According to r2SCAN, 4H-SiC, doped with 10^20.5 cm⁻³ B, grown at 2200 °C with anion share 0.9 and 10^−1 bar of hydrogen (remark: hydrogen from H2 or its compound with the anion, whichever gives it the lower chemical potential) has a common logarithm of the number of holes per cubic centimeter of 20.36, an acceptor transition level relative to the VBM of 0.165 eV and a thermodynamic supersaturation of 0.579 eV.